DFT-LDA run on GeSi2 [P3m1], ε = +2% along [0001], all other strain components zero finished: conduction-band effective mass = 0.27 mₑ
DFT (PBE) run on VCoSi [F-43m], ε_biax = -3% in the (001) plane finished: conduction-band effective mass = 0.24 mₑ
rSCAN run on Mg2CdZn3O6 [P3m1], +2% biaxial strain in the (11-20) plane finished: conduction-band effective mass = 0.25 mₑ
r2SCAN+D3(BJ) run on beta-GaSe [P63/mmc], at 1 GPa finished: conduction-band effective mass = 0.34 mₑ; vs measured: GaSe (hexagonal, P63/mmc) at ambient pressure: electron mass = 1.6 m_e (along c)
DFT (PBE) run on NaLiB2O4 [I-4], ε = -3.6% along [110], all other strain components zero finished: conduction-band effective mass = 0.66 mₑ
GLLB-SC run on ordered NaBr0.75Cl0.25 [Pm-3m] finished: conduction-band effective mass = 0.39 mₑ
DFT (PBE) run on BST50 [Imm2] finished: conduction-band effective mass = 0.77 mₑ
PBE+D4 run on ordered Mg0.75Zn0.25O [P3m1], (11-20)-plane biaxial strain: +3%, cell clamped out of plane finished: conduction-band effective mass = 0.30 mₑ
AM05 run on hafnium silicate [P-6m2], ε_biax = -4.5% in the (0001) plane finished: conduction-band effective mass = 0.70 mₑ
DFT (r2SCAN) run on ordered Mg0.8Cd0.2O [I4/m] finished: conduction-band effective mass = 0.33 mₑ
r2SCAN+D3(BJ) run on In2GaAlSb4 [Cm] finished: conduction-band effective mass = 0.03 mₑ
DFT-LDA run on KLiTa2O6 [Pmm2] finished: conduction-band effective mass = 0.47 mₑ
DFT-LDA run on layered perovskite KLaTiO4, ε_biax = +0.8% in the (001) plane finished: conduction-band effective mass = 0.78 mₑ
PW91 run on Na2HgO2 [I4/mmm], +0.8% biaxial strain in the (001) plane finished: conduction-band effective mass = 0.56 mₑ
DFT (PBEsol) run on antimony selenide, freestanding sheet finished: conduction-band effective mass = 0.12 mₑ
DFT-LDA run on Sn2GeSiO8 [Cmmm] finished: conduction-band effective mass = 0.21 mₑ